Computed values

Compound & Space group & Theory & Result \\
\hline
ScNi12 & I4/mmm & r2SCAN meta-GGA & scandium site moment -0.15 Bohr magnetons \\
Na3EuF6 & No. 148 & r2SCAN meta-GGA & europium site moment 5.88 Bohr magnetons \\
Ba4Ag2In & No. 166 & r2SCAN meta-GGA & indium site moment 0.06 Bohr magnetons \\
V6FePt & No. 38 & r2SCAN meta-GGA & iron site moment 2.58 Bohr magnetons; platinum site moment 0.09 Bohr magnetons \\
Ba7MnFe6F34 & C2/m & r2SCAN+U & manganese site moment -4.15 Bohr magnetons \\
AgCuF3 & No. 74 & r2SCAN meta-GGA & copper site moment 0.77 Bohr magnetons \\
Na2NpCl5 & No. 63 & r2SCAN+rVV10 & neptunium site moment 3.65 Bohr magnetons \\
WNiIr2 & No. 47 & r2SCAN meta-GGA & tungsten site moment -0.03 Bohr magnetons; nickel site moment 0.37 Bohr magnetons; iridium site moment 0.07 Bohr magnetons \\